| formula | symmetry | system | method | remark | result |
|---|---|---|---|---|---|
| (110)-oriented silicon in which every top surface atom carries one H atom | - | etch step (*Si)(*SiH)2SiF + HF(g) + HF(g) → (*Si)(*SiH)SiF2 + *SiH2 + HF(g) (HF breaking the Si-Si chain bond, with a second HF as the proton's relay), simulation box with 1.25 nm² in-plane area | r²SCAN+rVV10 | not checked against measurements | E(slab with both reactants co-adsorbed) − E(slab) − ΣE(isolated molecules) -0.74 eV; E_rxn (non-interacting products minus non-interacting reactants) -0.42 eV; ΔE_rxn from isolated reactants to adsorbed products (before desorption) -0.69 eV; E_des of the gaseous product 0.27 eV |
| orthorhombic Hf0.5Zr0.5O2 between TiN(111) electrodes with 5.6 more O per nm² | - | Ti atom (bonded to 3 N at 2.07 to 2.10 Å and 2 O at 2.15 to 2.37 Å; 2.1 Å from the defect's centre; in the electrode's outer plane that the polarization points away from) at an O vacancy (1.3 Å outside the electrode's outer plane that the polarization points away from) in a stack | r²SCAN ΔSCF | atoms' shifts narrowly missed their lab check; one small model of the interface; the oxide has a head-to-head domain wall | Fermi-level-referenced Ti 2p3/2 binding energy (calibrated with one measured line) 454.78 eV; Ti 2p core-level shift (CLS) referenced to the mean binding energy within the electrode in the absence of the defect -0.37 eV |
| a-InZnO (In:Zn = 1:2) | - | Zn atom (bonded to 4 O and 1 H; to 4 O without the defect; 1.77 Å from the defect) at interstitial H (charge -1; as H on metal; nearest metals Zn at 1.7 Å, Zn at 1.7 Å, Zn at 1.8 Å, Zn at 2.8 Å and In at 3.2 Å) | HSE06 on r²SCAN geometries | such values missed their lab check; a learned potential made the glass; it may ionize in a larger cell; usually not the lowest form at this charge | electric quadrupole interaction constant C_Q(⁶⁷Zn) -19.1 MHz |
| NiH | Fm-3m | r2SCAN structure | LAK + Boltzmann transport with a constant mean free path | the same calculation in r2SCAN missed its lab check | low-field Hall coefficient R0 at T = 295 K -0.226 ×10⁻¹⁰ m³/C |
| AlN(10-10) surface with every topmost Al capped by one NH2 and every topmost N by one H | - | Cl atom (in Cl3Hf; bonded to Hf; accepting an H bond from N; one of 3 alike) of the adsorbed product of the step N-H* + HfCl4 → N-HfCl3* + HCl, at a coverage of 1.08/nm² | r²SCAN+rVV10 | the product may have lower forms | internuclear distance of the chlorine-hafnium bond 2.44 Å; H···A contact length of the accepted hydrogen bond (D = N) 2.56 Å; vertical offset Δz from the highest non-H atom of the pre-adsorption surface 1.6 Å |
| monoclinic HfO2 | P21/c | Mg on Hf's site next to Si on Hf's site, charge -2, C1 symmetry, local vibrational mode: the 2nd highest of 2, mainly a stretch of O-Si | DFT (r2SCAN) | its lab check passed, but had no case like this; may lie within the host's longitudinal optical band | harmonic frequency 866 cm^-1; harmonic frequency with the defect's ²⁸Si replaced by ³⁰Si 861 cm^-1; harmonic wavenumber after ¹⁶O → ¹⁸O isotopic substitution of one oxygen atom 1.65 Å from the defect's silicon 840 cm^-1 |
| amorphous InGaZnO4 with a surface OH density of 6.9 nm⁻² | - | C atom (in C6H15O3Si; bonded to 2 H, O and C; C-O 1.44 Å, C-C 1.52 Å) of the adsorbed product of the step O-H* + Si(OEt)4 → O-Si(OEt)3* + EtOH, at a coverage of 0.86/nm² | r²SCAN+rVV10 | one small patch, and a learned potential made the glass; the surface is metastable, as it has a lower form; the product may have lower forms | internuclear distance of the carbon-hydrogen bond 1.09 Å; vertical offset Δz from the highest non-H atom of the pre-adsorption surface 1.3 Å |
| gas-phase oxidative addition Mo(CH2CHCH2)Cp(CO) + H2 → MoH2(CH2CHCH2)Cp(CO) | - | - | ωB97M-V//ωB97X-D3(BJ) | - | quantum tunnelling correction factor at 100 °C from the Eckart model for the highest transition state 1; quantum tunnelling correction factor at 200 °C from the Eckart model for the highest transition state 1; quantum tunnelling correction factor at 300 °C from the Eckart model for the highest transition state 1; quantum tunnelling correction factor at 400 °C from the Eckart model for the highest transition state 1 |
| GaN (gallium(III) nitride) | - | manganese interstitial (Mn_i) | DFT (r2SCAN) | - | Bader charge of the Mn atom in charge state +3 1.36 e; Bader charge of the Mn atom in charge state +2 1.18 e; Bader charge of the Mn atom in charge state +1 0.84 e; Bader charge of the Mn atom in charge state 0 0.54 e |
| reaction 49/6 NiAl(s) + Ni(acac)2(g) → 11/6 Ni5Al3(s) + 4/3 Al2O3(s) + 13/2 C(s) + 7/2 CH4(g) | - | acac: acetylacetonate | optB88-vdW//rev-vdW-DF2 | this method missed its lab check, putting depositions too far uphill | electronic energy of reaction -14.87 eV; Gibbs free energy change at 200 °C for gaseous reactants and products each at 1 bar -15.79 eV; Gibbs free energy change at 300 °C for gaseous reactants and products each at 1 bar -15.92 eV; Gibbs free energy change at 400 °C for gaseous reactants and products each at 1 bar -16.05 eV |
| surface reaction Hf(NH)(ads) → HfN(ads) + H(ads) on HfN(100) with mixed Hf/N termination | - | - | rev-vdW-DF2 | the program warned about an electronic state; the barrier may be too low, as DFT didn't follow the whole path | transition-state N–H bond length for the bond being broken 1.45 Å; ν‡ (magnitude of the imaginary frequency, fixed slab) 1326 cm^-1; net adsorbate charge at the transition state from Bader analysis -0.41 e; ΔZPE‡ (forward) -0.10 eV |
| gaseous SiFClI2 | - | name: chlorofluorodiiodosilane | PBE0-D3(BJ)//ωB97X-D3(BJ) | not checked against measurements | vertical electron affinity 0.24 eV; adiabatic electron affinity EA_ad 1.54 eV; vertical detachment energy of the anion 2.79 eV |
| Pbca Hf0.5Zr0.5O2 doped with 6.25% Si on the cation sublattice plus 3.12% uncompensated vacancies on the O sublattice | - | no applied stress, one SQS realization with cell contents Hf15Zr15Si2O62 | DFT-PBEsol | not checked against measurements; the polar phase is strongly distorted | energy referenced to the polar Pca21 structure 22.9 meV per formula unit |
| gas-phase ion-pair formation e⁻ + Mg(thd)2 → Mg(thd)⁺ + thd⁻ + e⁻ | - | thd: 2,2,6,6-tetramethyl-3,5-heptanedionato | r²SCAN-D4//ωB97X-D3(BJ) | not checked against measurements | thermochemical threshold at 0 K 8.52 eV |
| amorphous 4:2:3 indium-gallium-zinc oxide | - | Ga atom (bonded to 4 O at 1.82 to 1.87 Å), non-defective cell, melt-quench realization 5 | LAK on r²SCAN geometries | such values missed their lab check; a learned potential made the glass | ⁷¹Ga NMR quadrupolar coupling parameter C_Q 13.1 MHz |
| clean (-111) face of ZrO2 in the monoclinic phase | - | surface O atom (bonded to H and 2 Zr; 0.1 Å above the adsorbate-free surface's top heavy atom) beside reacted H2O2 (split into HO2 (on Zr) and H (on O)), at a coverage of 0.75/nm² | HSE06 ΔSCF on r²SCAN+rVV10 geometries | its lab check passed, but had no case like this; other products may be lower | O 1s binding energy (referenced to the vacuum level of the adsorbate-free surface, calibrated to one measured line) 536.84 eV; O 1s binding energy shift relative to the substrate peak 1.66 eV |
| HF2⁻-induced splitting of Sc(OH)F(H2O)-OSc(OH)2(H2O) (Sc2O3 model cluster) at its Sc–O bond under aqueous conditions | - | 3 added explicit waters, c(etchant) = 1 mol/L, via initial addition of the new group to the metal | PBE0-D3(BJ)/SMD//B3LYP-D4 | this method missed its lab check; includes the metal's uptake of water; the metal may hold too few waters; forms with a further bridge, which can be much lower, were left out | relative free energy of the product complex (PC) at 25 °C, with the sum of the isolated reactants set to zero -86.4 kJ/mol |
| the gas-phase reaction Se(nPr)2 → Se(nPr) + nPr | - | - | ωB97M-V//PBE0-D3(BJ) | - | bond dissociation enthalpy at 298 K 263.2 kJ/mol; reaction free energy at 298 K and 1 bar 203 kJ/mol; reaction free energy at 500 K and 1 bar 161 kJ/mol; reaction free energy at 700 K and 1 bar 118 kJ/mol |
| gas-phase DEA reaction CF3OCH3 + e⁻ → CF3OCH2 + H⁻ | - | parent molecule: methyl trifluoromethyl ether | ωB97M-V//ωB97X-D3(BJ) | not checked against measurements | thermochemical threshold at 0 K 3.50 eV |
| methylated amorphous SiO2 with 2.8 Si-CH3/nm² and 1.4 OH/nm² (model of SiOCH) | - | reaction O-H* + RuO4 → O-RuO3(OH)*, lateral cell area 1.45 nm², under 10 Pa of gas | transition-state theory on optB88-vdW//r²SCAN+rVV10 | r2SCAN+rVV10 missed its lab check on sticking probabilities; a lower, reacted state exists; one patch of a glass that a learned potential made; the product can fall back, so it assumes a further step that takes 1 s; the slab may have a lower form; with estimated vibrations | log10(net TOF / s⁻¹) at 150 °C, without competing reactions -20.4; log10(net TOF / s⁻¹) at 250 °C, without competing reactions -19.0; log10(net TOF / s⁻¹) at 350 °C, without competing reactions -18.0; log10(net TOF / s⁻¹) at 450 °C, without competing reactions -17.3 |
| OsO4 adsorbate on the clean (111) surface of copper | - | associative (non-dissociative) adsorption at 1.14 nm⁻² | rev-vdW-DF2 | - | closest bonding distance of adsorbate Os to surface Cu 2.76 Å |
| amorphous In-Ga-Zn oxide (In:Ga:Zn = 3:2:1) | - | O atom (neighbours Ga at 1.85 Å (which has 3 O), Zn at 1.92 Å (4 O), In at 2.13 Å (5 O); 3.26 Å from the defect) at an O vacancy holding two H (charge +1; as H2; the missing O was bonded to 2 In, 1 Ga and 1 Zn; nearest metals Ga at 2.0 Å, Zn at 2.6 Å, In at 2.8 Å, In at 3.1 Å and In at 3.6 Å) | DFT (r2SCAN) | not checked against measurements; a learned potential made the glass; it may ionize in a larger cell; this form is never the stable one in HSE06 | A_iso(¹⁷O) -97.0 MHz; principal ¹⁷O HFCC (smallest in magnitude) -87.0 MHz; intermediate-magnitude principal component of the oxygen-17 hyperfine interaction -87.0 MHz; principal ¹⁷O HFCC (largest in magnitude) -118 MHz |
| the gas-phase ion-pair formation e⁻ + HfI(NMe2)2 → Hf(NMe2)2⁺ + I⁻ + e⁻ | - | - | ωB97M-V//ωB97X-D3(BJ) | not checked against measurements | thermochemical threshold at 0 K 6.54 eV |
| cubic Lu3SnC | Pm-3m, no. 221 | after r2SCAN structural relaxation | DFT-PBEsol | - | average Fermi velocity 4.81 ×10⁵ m/s |
| a shorted capacitor of polar (Pca21) Hf0.5Zr0.5O2 (111) between Ru(0001) electrodes | - | 6 cation planes thick, ordered alloy, hcp Ru strained to fit the film, abrupt single-domain model, polarization counted from cubic fluorite, with 1/2 O added and 1/2 H added for each outermost cation at its top interface, polarized away from the top interface, at the interface that the polarization points away from | r²SCAN+rVV10 | not checked against measurements | max. height of film O above the film's terminating cation layer 2.23 Å |
| Br-loss channel forming RuClBr2⁻ in DEA to gaseous RuClBr3 | - | - | CCSD(T)//ωB97X-D3(BJ) | not checked against measurements; some of this molecule's thresholds have a large triples correction | thermochemical threshold at 0 K -1.85 eV |
| MoO2Cl2 on a suspended single layer of WS2 | - | associative (non-dissociative) adsorption at 0.72 nm⁻² | r²SCAN+rVV10 | - | distortion energy of the surface on adsorption 0.00 eV; E_def(adsorbate) 0.00 eV; interaction energy of the deformed adsorbate and surface -0.41 eV; E_ads,nl (nonlocal dispersion part of the adsorption energy) -0.30 eV; ΔZPE_ads 0.01 eV; highest adsorbate harmonic frequency 1031 cm^-1 |
| PbCl2⁺ + O + 2e⁻ channel in electron ionization of gaseous PbOCl2 | - | - | ωB97M-V//ωB97X-D3(BJ) | not checked against measurements | thermochemical threshold at 0 K 10.81 eV |
| reaction Cu(acac)2* → Cu(CH3C(O)CHC(CH2)O)(acac)* + H* on Al-terminated θ-CuAl2(001) precovered with 15.9 Al per nm² | - | 1.83 nm² cell, acac: acetylacetonate | rev-vdW-DF2 | this method missed its lab check on clean surfaces' barriers | transition-state energy referenced to the vapour-phase reactant -3.05 eV |
| clean RuAl(110) slab | - | surface Ru atom (bonded to 6 Al and 4 Ru, and to N of the adsorbate; 0.2 Å above the adsorbate-free surface's top heavy atom) beside intact adsorbed MeNH2, at a coverage of 1.00/nm² | RPBE ΔSCF on r²SCAN+rVV10 geometries | its lab check passed, but had no case like this | Ru 3d5/2 binding energy shift relative to the substrate peak 0.21 eV |
| splitting of the silicon model compound Si(OH)3-SiH3 at the Si-Si bond by the OH⁻ anion in water | - | with 6 extra explicit water molecules and 1 M etchant, via an associative route | PBE0-D3(BJ)/SMD//B3LYP-D4 | this method missed its lab check | ΔG‡(25 °C, largest rise from reactants or any earlier minimum) 60.4 kJ/mol; lg(k/s⁻¹) per bond from Eyring theory at 25 °C and c(etchant) = 1 mol/L 2.2 |
| amorphous 2:1:1 indium-gallium-zinc oxide | - | In atom (bonded to 6 O; 3.62 Å from the defect) at interstitial H (charge +1; as a hydroxyl; nearest metals In at 2.6 Å, In at 2.8 Å, In at 2.8 Å, In at 3.0 Å and Ga at 3.1 Å) | HSE06 on r²SCAN geometries | such values missed their lab check, which had only other elements; a learned potential made the glass | ¹¹⁵In quadrupolar coupling constant C_Q 92 MHz |